DFT-HSE06 run on KHfH2Cl8 (P-1, #2) finished: computed electronic band gap = 1.9 eV